Simulation summary

Q: What does r²SCAN give for an O atom (bonded to 1 In and 2 Ga; 3.43 Å from the defect) at interstitial H (charge +1; as a hydroxyl; nearest metals Ga at 2.5 Å, Zn at 2.5 Å, Zn at 2.7 Å, Ga at 2.8 Å and Ga at 3.0 Å) in am-InGaZnO4 (remark: such values missed their lab check; a learned potential made the glass; includes a lasting rearrangement of the glass)?
A: The ¹⁷O quadrupole coupling C_Q (eQV_zz/h) is 5.65 MHz and the quadrupolar asymmetry parameter ηQ is 0.43.

Task: estimate the r²SCAN result for S on O's site in cubic Y2O3 [Ia-3] (remark: this charge state isn't settled).
Answer: nearest-neighbor S-Y distance (charge state -1) 2.51 Å and distance of the S atom from the lattice site, charge -1 0.39 Å

Task: estimate the PBEsol ΔSCF on r²SCAN+rVV10 geometries result for a C atom (in C5H6F3O2; bonded to 3 F and C) of reacted trifluoroacetylacetone (enol) (turned into C5H6F3O2 (with H from the slab, on Si)) on Si(100)-(2×1), with one H on each dimer atom (coverage 0.85 per nm²) (remark: its lab check passed, but had no case like this; other products may be lower).
Answer: C 1s core-level binding energy (CLBE, from the surface's pre-adsorption vacuum level, aligned to one measured peak) 296.44 eV

Task: estimate the r²SCAN result for Mn on Nb's site in Nb [Im-3m] (remark: the same calculation in PBEsol missed its lab check).
Answer: Ω_rel -3.8 Å3, formation energy sensitivity to equibiaxial tensile strain in the (110) plane, ∂E_form/∂ε 19 meV/% and dE_f/dε (uniaxial stress ∥ [100], tensile ε > 0) 12 meV/%

Q: What does r²SCAN give for an In atom (neighbours O at 2.02, 2.13, 2.17, 2.26 and 2.31 Å; H at 1.92 Å; nearest metal Ga at 3.10 Å; 1.92 Å from the defect) at an O vacancy holding one H (charge +1; as H on metal; the missing O was bonded to 3 In and 1 Zn; nearest metals In at 2.1 Å, In at 2.3 Å, Zn at 2.3 Å, In at 2.4 Å and Zn at 3.2 Å) in amorphous multicomponent oxide with In, Ga and Zn cations in a mole ratio of 4:2:3 (remark: such values missed their lab check, which had only other elements; a learned potential made the glass)?
A: The ¹¹⁵In quadrupole coupling C_Q (eQV_zz/h) is 236 MHz and the quadrupolar asymmetry parameter ηQ is 0.75.

Task: estimate the r²SCAN+rVV10//rev-vdW-DF2 result for AlH2(dmap) adsorbed on Cu(111) (dmap: 1-dimethylamino-2-propoxide) (remark: the same calculation in rev-vdW-DF2 missed its lab check on binding energies; some starts fell apart, so it may be short-lived).
Answer: Gibbs adsorption energy within the harmonic approximation at 200 °C and 10 Pa -0.77 eV, Gibbs adsorption energy within the harmonic approximation at 300 °C and 10 Pa -0.50 eV and Gibbs adsorption energy within the harmonic approximation at 400 °C and 10 Pa -0.23 eV

Q: What does scalar-relativistic r²SCAN give for an isolated neutral B–Ta atom pair (lowest electronic state found, classical scattering by the repulsive part of the potential, B striking Ta at rest, by laboratory energy) (remark: not checked against measurements)?
A: The nuclear contribution to the stopping cross section at 106 eV is 28.0 eV Å², the nuclear contribution to the stopping cross section at 318 eV is 49.3 eV Å², the nuclear contribution to the stopping cross section at 1060 eV is 79.3 eV Å² and the nuclear contribution to the stopping cross section at 3179 eV is 109 eV Å².

Task: estimate the binary-encounter-Bethe (BEB) theory on Hartree-Fock orbitals with an ωB97M-V threshold result for gaseous Si(O)H2 (name: dihydridooxosilicon).
Answer: maximum total electron ionization cross section σ_max 5.23 Å²

Q: What does PBE0-D3(BJ)//ωB97X-D3(BJ) give for the gas-phase dissociative electron attachment e⁻ + MoMeCl4 → MoCl4 + CH3⁻ (remark: not checked against measurements)?
A: The thermochemical reaction threshold ΔE(0 K) is 1.03 eV.

Task: estimate the RPBE ΔSCF on r²SCAN+rVV10 geometries result for a Cl atom (in Cl4Ta; bonded to Ta, and to Ti of the surface; Cl-Ta 2.53 Å, Cl-surface Ti 2.90 Å) of reacted TaCl5 (split into Cl4Ta (on Si and Ti) and Cl (on Ti)) on bare C54-TiSi2(001) (coverage 0.64 per nm²) (remark: its lab check passed, but had no case like this; the thin slab distorts; the surface is metastable, as it has a lower form; other products may be lower).
Answer: Cl 2p3/2 binding energy (referenced to the Fermi level, calibrated to one measured line) 198.83 eV

Q: What does HSE06-D3(BJ)//r²SCAN+rVV10 give for the etch step (*CH2)(*O)2SiF + H(g) → (*O)2SiF• + *CH3 (H• breaking the Si-C back bond, from the C side; CH2 in place of one of the site's O neighbours) on hydroxylated α-cristobalite SiO2(101) with 4.9 single silanols per nm² (1.63 nm² cell) (remark: not checked against measurements)?
A: The E_ads of the reactant prior to reaction (more negative = stronger binding) is -0.02 eV.

Q: What does a collision-limit estimate on PBE0-D3(BJ) give for the gas-phase reaction Al(NMe2)(OiPr)2 → Al(NMe2)(OiPr) + OiPr (remark: not checked against measurements)?
A: The upper-bound log10 k(p→∞) at 200 °C, with k in s⁻¹ is -30.3, the upper-bound log10 k(p→∞) at 300 °C, with k in s⁻¹ is -21.5 and the upper-bound log10 k(p→∞) at 400 °C, with k in s⁻¹ is -15.2.

Q: What does rev-vdW-DF2 give for CH3C(C)CHC(C)CH2 on the (10-15) surface of ruthenium (remark: this method missed its lab check)?
A: The formation energy with CH4(g) and H2(g) as reference states is 4.29 eV.

Task: estimate the harmonic transition-state theory on RPBE//rev-vdW-DF2 result for the surface reaction MoF2_ads → MoF_ads + F_ads on Mo(110) with 10.7 × 10¹⁴ cm⁻² of preadsorbed C (1.12 nm² cell) (remark: the surface itself rearranges; the layer rearranges into a lower form than its reference; the layer has a lower arrangement that the search missed; the layer rearranges into a higher form than its reference, and a lower one may exist; may include a further rebuilding of the surface; the saddle is mainly another motion than the bond's breaking).
Answer: log10 of the reverse rate coefficient in s⁻¹ per surface site at 300 °C, for unit coverages of the reacting species 10.2

Q: What does DFT-LDA give for the anatase polymorph of TiO2 doped substitutionally with 1 Ba (for Ti) and interstitially with 2 H per 8 formula units (lowest arrangement found, stress-free, space group P1, the ideal anatase cell's axes a ≤ b, single domain at 0 K and fixed strain) (remark: the same calculation in r2SCAN+rVV10 missed its lab check)?
A: The mean static dielectric constant ε0 is 33.0, the static dielectric tensor component εaa is 38.3, the total (electronic + ionic) dielectric constant along b is 35.8 and the static permittivity parallel to the c axis is 24.9.

Q: What does scalar-relativistic r²SCAN give for an isolated neutral Al–Sr atom pair (lowest electronic state found, positive if the Sr end is positive)?
A: The μ(R = 1.8 Å) is 7.23 D, the μ(R = 2 Å) is 1.68 D, the μ(R = 2.2 Å) is 2.68 D, the μ(R = 2.4 Å) is 3.79 D, the μ(R = 2.6 Å) is 4.67 D and the μ(R = 2.8 Å) is 5.31 D.

Q: What does RPBE on r²SCAN+rVV10 geometries give for free-standing monolayer 1H-MoS2 with three empty S columns encircling one ring and one adsorbed Li atom (remark: the same calculation in r2SCAN+rVV10 missed its lab check)?
A: The adsorption energy at the most stable site, relative to the isolated atom (positive = bound) is 2.92 eV, the relative energy of the permeation transition state (reference: isolated atom) is -0.19 eV, the energy of the most strongly bound site measured from the adatom state on the pristine sheet is -1.51 eV and the energy at the through-sheet saddle point with respect to an adatom on the defect-free sheet is 1.22 eV.

Task: estimate the rev-vdW-DF2//r²SCAN+rVV10 result for SiMe4 adsorbed on hydroxylated monoclinic ZrO2(-111), with 4.5 bridging OH per nm² (coverage 0.75 per nm², intact) (remark: not checked against measurements).
Answer: adsorption energy E_ads (negative = exothermic) -0.48 eV

Task: estimate the spin-polarized r²SCAN+rVV10 on geometries relaxed without spin result for the short-circuited WN/wz-Al0.67Sc0.33N/WN heterostructure (W-terminated electrodes, all layers (0001)-oriented) (8 cation planes thick, ordered alloy with zigzag chains of the rarer cation, NiAs-type WN strained to fit the film, abrupt single-domain model) (remark: the same calculation in HSE06 missed its lab check).
Answer: EC − EF at the interface that the polarisation points away from 0.59 eV, electron Schottky barrier height with polarization pointing toward the interface 1.55 eV, hole injection barrier at the electrode from which the polarization points away 2.76 eV and φBp at the interface where P points from the film into the electrode 1.81 eV

Q: What does GGA-PBEsol give for polar orthorhombic (Pca21) ZrO2 with Y on 3.12% of the cation sites and F on 1.56% of the anion sites (stress-free, one quasi-random Zr31YO63F cell)?
A: The mean strain-clamped static permittivity, electronic plus ionic is 26.0, the static dielectric constant along the long a axis at fixed strain is 22.4, the εb at fixed strain (static) is 28.4 and the polar-axis (c) static dielectric constant, strain-clamped is 27.3.

Q: What does HSE give for Ru substituting for Ta in tritantalum pentanitride [Cmcm] (on the 8f site with 6 N neighbours at a mean 2.09 Å) (remark: a further charge may be stable)?
A: The most positive thermodynamically stable charge state is 3 e and the lowest stable defect charge state is -2 e.

Q: What does r²SCAN+rVV10 give for the reaction O-H* + HfCp(NMe2)3 → O-Hf(C5H5)(NMe2)2* + HNMe2 (HfCp(NMe2)3 = (cyclopentadienyl)tris(dimethylamido)hafnium) at a full inhibitor layer of pivalic acid (bound by tBuCOOH + OH* → C5H9O2* + H2O; 3.3 per nm²), less one molecule per cell, on amorphous HfO2 with 6.7 OH per nm² (1.19 nm² cell) (remark: one patch of a glass that a learned potential made)?
A: The Bader atomic charge of the O atom taking part in the reaction, at the transition state is -1.32 e, the Bader atomic charge of the H atom taking part in the reaction, at the transition state is 0.54 e, the Bader atomic charge of the Hf atom taking part in the reaction, at the transition state is 2.42 e and the Bader atomic charge of the N atom taking part in the reaction, at the transition state is -1.25 e.

Q: What does B2GP-PLYP-D3(BJ)//ωB97X-D3(BJ) give for gaseous Si(iBu)Cl2 (name: dichloro(isobutyl)silicon) (remark: not checked against measurements)?
A: The VIE is 8.10 eV, the adiabatic ionization energy (AIE) is 6.92 eV, the vertical electron affinity is 1.22 eV and the vertical detachment energy (VDE) of the anion is 2.86 eV.

Task: estimate the HSE06 ΔSCF on r²SCAN geometries result for a Ga atom (neighbours O at 1.86, 1.86, 1.96, 2.01 and 2.02 Å; nearest metal Ga at 2.81 Å; 2.97 Å from the defect) at interstitial H (charge +1; as a hydroxyl; nearest metals Ga at 2.4 Å, Ga at 2.5 Å, In at 2.7 Å, Ga at 2.8 Å and Ga at 3.0 Å) in amorphous InGaO_x (In/Ga = 1/5) (remark: not checked against measurements; a learned potential made the glass; without the cell's charged background, about 0.2 eV higher per unit of positive charge).
Answer: EB(Ga 2p) − ⟨EB(Ga 2p, defect-free film)⟩ -0.17 eV

Task: estimate the HSE06 on r²SCAN geometries result for InGaZnO4 (R3m) containing 1.4×10²¹ cm⁻³ of Ge_In defects (11.1% of In sites) (crystal with Ga and Zn in separate layers, periodic array of neutral dopants, at the undoped r2SCAN lattice, no spin-orbit coupling) (remark: not checked against measurements).
Answer: Fermi velocity relative to that of the undoped band, corrected for supercell zone folding 1.02, fraction of spectral weight remaining in the unfolded band at the Fermi surface (FS) 95 %, Ge-projected weight of the band at EF 4.2 % and replaced-atom character of the undoped band at the Fermi surface 2.9 %

Q: What does r²SCAN give for oxygen trapped by the titanium vacancy in pentatitanium trisilicide [P63/mcm] (the lowest of the inequivalent Ti sites, O next to 5 Ti) (remark: rough, from a coarse k-mesh)?
A: The Ω_rel is -2.1 Å3.

Q: What does scalar-relativistic r²SCAN give for an isolated pair of neutral Si and Ba atoms (lowest electronic state found, positive if the Ba end is positive)?
A: The μ(R = 1.2 Å) is 3.64 D, the μ(R = 1.3 Å) is 4.01 D, the μ(R = 1.4 Å) is 4.53 D, the μ(R = 1.5 Å) is 5.06 D, the μ(R = 1.6 Å) is 5.52 D and the μ(R = 1.8 Å) is 6.23 D.

Task: estimate the ωB97M(2)//PBE0-D3(BJ) result for the gas-phase reaction W(NtBu)2(NMe2)2 + SiH4 → W(NtBu)2H(NMe2) + SiH3(NMe2) (remark: not checked against measurements).
Answer: molar enthalpy of reaction, Δ_rH_m, at 298 K 21.8 kJ mol⁻¹

Q: What does scalar-relativistic CCSD(T) give for an isolated neutral Sc–Au atom pair (lowest electronic state found, relative to the separate atoms) (remark: not checked against measurements)?
A: The interatomic potential at 1.6 Å is 10.31 eV, the interatomic potential at 1.8 Å is 2.776 eV, the interatomic potential at 2 Å is -0.544 eV and the interatomic potential at 2.2 Å is -1.908 eV.

Task: estimate the RPBE//rev-vdW-DF2 result for an adlayer of NH2 on Si-terminated IrSi(011) (axes b < a < c) (1.57 nm² cell) (remark: not checked against measurements; the surface itself rearranges).
Answer: mean energy of formation per adsorbate from NH3(g) and H2(g) at 7.6 per nm² -0.19 eV, mean energy of formation per adsorbate from NH3(g) and H2(g) at 10.2 per nm² 0.05 eV, mean energy of formation per adsorbate from NH3(g) and H2(g) at 12.7 per nm² 0.25 eV and mean energy of formation per adsorbate from NH3(g) and H2(g) at 13.3 per nm² 0.32 eV

Q: What does LAK on r²SCAN geometries give for an O atom (bonded to 4 In; 3.29 Å from the defect) at interstitial H (charge -1; as a hydroxyl; nearest metals Ga at 2.3 Å, In at 2.4 Å, In at 2.6 Å, Zn at 2.7 Å and In at 2.9 Å) in amorphous In-Ga-Zn oxide (In:Ga:Zn = 2:1:2) (remark: such values missed their lab check; a learned potential made the glass; metals trap two of the electrons, and in HSE06 such forms are almost never as stable as charge +1)?
A: The ¹⁷O quadrupole coupling C_Q (eQV_zz/h) is -1.31 MHz.

Q: What does ωB97X-D3(BJ) give for the reactant complex of the gas-phase reaction Al(CH3)3 + Si(OH)3(Si(OH)3) → Al(Si(OH)3)(CH3)2 + Si(OH)3(CH3) (singlet; second reactant: a molecular model of an oxygen vacancy, which is an Si-Si bond; surface modeled: silica)?
A: The scissile Al–C bond distance is 1.98 Å, the Mayer bond index of the Al-C bond that the reaction cleaves is 0.99, the d(Si–Si) of the breaking bond is 2.32 Å, the Mayer bond order of the silicon–silicon bond that breaks during the reaction is 0.88, the d(Al–Si) for the bond formed by the reaction is 3.26 Å and the MBO of the Al–Si bond that forms in the reaction is 0.03.